Calculations on a Ga atom (bonded to 4 O; 3.37 Å from the defect) at an O vacancy (charge +2; the missing O was bonded to 1 In and 3 Zn; nearest metals Zn at 2.2 Å, In at 2.2 Å, Zn at 2.4 Å, Zn at 2.5 Å and Zn at 3.3 Å) in amorphous InGaZnO4 with HSE06 on r²SCAN geometries (remark: such values missed their lab check; a learned potential made the glass) yield a ⁷¹Ga quadrupole coupling C_Q (eQV_zz/h) of -15.0 MHz.